Calculated properties

[DFT-r2SCAN] Cu2ZrIn (Fm-3m), (111) surface: specific surface energy = 1.71 J m-2
[DFT-r2SCAN] BaPdGe3 (I4mm), (114) surface: specific surface energy = 0.83 J m-2
[DFT-PBEsol] Pd7B3(11-21) slab (P63mc): specific surface energy = 1.84 J m-2
[DFT-r2SCAN] NbAu (P4/nmm), (001) surface: specific surface energy = 1.65 J m-2
[DFT-r2SCAN] A15 V3Si(221) slab: specific surface energy = 2.63 J m-2
[r2SCAN+U] NiO(OH) (Cm), (100) surface: specific surface energy = 0.50 J m-2
[DFT-r2SCAN] Cs2SiP2(110) slab (Ibam): specific surface energy = 0.14 J m-2
[DFT-r2SCAN] Mg3Hg12RuS16 (I-43m), (112) surface: specific surface energy = 0.33 J m-2